[r2SCAN+rVV10] BaN (space group Cmmm, no. 65): mean net atomic charge of Ba from Bader analysis = 0.89 e, mean net atomic charge of N from Bader analysis = -0.83 e
[r2SCAN+rVV10] Cs3NdAc2Te6 (space group C2/m, no. 12): electron effective mass m_n* (density of states) = 1.2 mₑ, electron effective density of states (Nc) at 300 K = 3.3e+19 cm^-3, energy separation between the two lowest conduction bands = 0.25 eV, hole eff. mass = 0.83 mₑ, density-of-states mass m_d* for holes = 1.4 mₑ, effective density of states at the valence band edge at 300 K = 4.3e+19 cm^-3
[r2SCAN meta-GGA] YZr5 (space group Amm2): absorption cross section per particle volume (C_abs/V) for a small sphere immersed in water, 400 to 700 nm = 12 μm²/μm³, absorption cross section per particle volume (C_abs/V) for a small sphere immersed in water, 700 to 1350 nm = 4.1 μm²/μm³
[r2SCAN meta-GGA] LaSc2O4 (space group Fd-3m, no. 227): η_Q(O) = 0.00, modulus of the oxygen nuclear quadrupole coupling e²Qq/h = 1.49 MHz, highest O NQR frequency = 0.448 MHz
[r2SCAN meta-GGA] Sc4RhBi (space group P2_1/m, no. 11): average Bader volume per Sc atom = 14.9 Å³, average Bader volume per Rh atom = 32.9 Å³, average Bader volume per Bi atom = 41.3 Å³
[r2SCAN meta-GGA] YAuZn2Al (space group Imm2, no. 44): density of states at the Fermi level = 0.44 per eV per atom
[r2SCAN meta-GGA] MgSnF6 (magnesium hexafluorostannate) (space group Fm-3m, no. 225): atomic volume = 15.3 Å³/atom
[HSE06 hybrid DFT] RbCeMgBr6 (space group P-31c, no. 163): calculated min. direct gap = 4.81 eV
[r2SCAN meta-GGA] Sc2Mo4Al3C3 (space group Cmcm, no. 63): elastic constant C44 = 95.9 GPa, elastic constant C55 = 96.7 GPa, elastic constant C66 = 114 GPa
[r2SCAN+rVV10] BiAuTe2 (space group R-3m): ab-plane hole mass = 0.87 mₑ, hole effective mass along the c axis = 0.45 mₑ
[r2SCAN meta-GGA] ScPtSi3 (space group P2/m, no. 10): ΔH_f = -0.70 eV per atom
[r2SCAN meta-GGA] Zr4Nb2Ge3C3 (space group C2/c, no. 15): Ge 4p orbital occupancy per atom = 2.8, band center ε_4p − E_F of occupied Ge states = -3.12 eV, C 2p orbital occupancy per atom = 3.2, band center ε_2p − E_F of occupied C states = -3.88 eV
[r2SCAN meta-GGA] MgZrZn10 (space group Pmmm, no. 47): interband imaginary permittivity ε″ at 3 eV = 27, interband imaginary permittivity ε″ at 5 eV = 4.9
[r2SCAN+rVV10] CuIn2Te4 (space group C2/m, no. 12): ΔH_f = -0.26 eV per atom
[r2SCAN+rVV10] SrLa2Te4 (space group I-42d, no. 122): bulk modulus divided by modulus of rigidity = 1.78, longitudinal sound velocity = 3.67 km s⁻¹, shear wave velocity = 2.08 km s⁻¹, Debye velocity = 2.31 km s⁻¹, characteristic Debye temperature Θ = 215 K, glass limit of κ_lat = 0.42 W/m-K
[r2SCAN meta-GGA] Sr2TiPd4Sb3 (space group P-4m2, no. 115): bandgap calculated with spin–orbit coupling (SOC) = 0.00 eV
[r2SCAN+rVV10] RbInAs (space group C2/m, no. 12): effective electron mass in the b direction = 0.17 mₑ, effective electron mass at 3° to the [10−1] direction = 0.29 mₑ, effective electron mass at 23° to the [101] direction = 0.66 mₑ
[r2SCAN meta-GGA] ordered Sr0.25Ca0.75MgSi2O6 (space group P2, no. 3): effective hole mass along a direction tilted 20° from the normal to the b–c plane = 1.8 mₑ, effective mass of holes at an angle of 4° to [10−1] = 8.4 mₑ, hole eff. mass (b direction) = 24 mₑ
[r2SCAN meta-GGA] NiPd3 (space group I4/mmm): interband imaginary permittivity ε″ at 3 eV = 10, interband imaginary permittivity ε″ at 5 eV = 5.0
[r2SCAN meta-GGA] AlCr2Se4 (space group Fd-3m, no. 227): reflectivity at 450 nm = 22 %, reflectivity at 550 nm = 28 %, reflectivity at 633 nm = 25 %, reflectivity at 650 nm = 25 %
[r2SCAN meta-GGA] Mn3Zn2N (space group P4_132, no. 213): density of states at the Fermi level = 0.45 per eV per atom
[r2SCAN+U shifted to the HSE06 gap] K2VF5 (space group Immm): refractive index n_a at 589 nm = 1.41, n_b(589 nm) = 1.44, n_c(589 nm) = 1.45
[r2SCAN meta-GGA] CoFe2Se4 (space group C2/m, no. 12) (remark: metallic, and in good metals electrons carry most of the heat): bulk modulus divided by modulus of rigidity = 1.78, longitudinal sound velocity = 2.99 km s⁻¹, shear wave velocity = 1.69 km s⁻¹, Debye velocity = 1.88 km s⁻¹, characteristic Debye temperature Θ = 208 K, glass limit of κ_lat = 0.49 W/m-K
[r2SCAN meta-GGA] LiPaO3 (space group Pnma, no. 62): energy spacing of the two uppermost valence bands = 0.17 eV
[r2SCAN meta-GGA] Ta2AuZn (space group Cmm2, no. 35): interband imaginary permittivity ε″ at 0.5 eV = 58, interband imaginary permittivity ε″ at 0.75 eV = 49, interband imaginary permittivity ε″ at 1 eV = 42, interband imaginary permittivity ε″ at 1.25 eV = 40, interband imaginary permittivity ε″ at 1.5 eV = 29, interband imaginary permittivity ε″ at 2 eV = 20
[r2SCAN meta-GGA] LaScRh2Ga2 (space group P-3m1, no. 164): principal component of the electric field gradient at the lanthanum site = -3.68 ×10²¹ V/m², η_Q(La) = 0.00, modulus of the lanthanum nuclear quadrupole coupling e²Qq/h = 18.3 MHz, highest La NQR frequency = 3.92 MHz, principal component of the electric field gradient at the scandium site = 4.31 ×10²¹ V/m², η_Q(Sc) = 0.00
[r2SCAN meta-GGA] LiBaIn (space group I4/mmm): absorption cross section per particle volume (C_abs/V) for a small sphere immersed in water, 400 to 700 nm = 26 μm²/μm³, absorption cross section per particle volume (C_abs/V) for a small sphere immersed in water, 700 to 1350 nm = 5.7 μm²/μm³
[r2SCAN meta-GGA] Ir3Si2 (space group P-3m1, no. 164): CIELAB lightness L* = 73, CIE 1976 a* coordinate = -2, CIELAB yellow-blue coordinate b* = -1, C* value in CIELAB color space = 2
[r2SCAN meta-GGA] Ba3Sc2(PO4)4 (space group P2_1/c, no. 14): modulus of rigidity = 39.4 GPa, Young's modulus = 96.2 GPa, negative ratio of transverse to axial strain = 0.22, calculated density = 4.11 g/cm3, K = 53.4 GPa, universal anisotropy index A^U = 1.3
[r2SCAN+U] Ce6PuO12 (space group R-3): worst-axis resistivity scaling figure of merit ρ_0 × λ = 116 ×10⁻¹⁶ Ω m², degree of spin polarization of the current = 100 %
[r2SCAN meta-GGA] Li2AgCuS2 (space group Ibam): principal component of the electric field gradient at the copper site = -9.20 ×10²¹ V/m², η_Q(Cu) = 0.12, modulus of the copper nuclear quadrupole coupling e²Qq/h = 48.9 MHz, highest Cu NQR frequency = 24.5 MHz, principal component of the electric field gradient at the sulfur site = -2.54 ×10²¹ V/m², η_Q(S) = 0.85
[HSE06 hybrid DFT] C8H12CdCl2N6O6 (space group P-1, no. 2): calculated min. direct gap = 4.05 eV, bandgap calculated with spin–orbit coupling (SOC) = 4.01 eV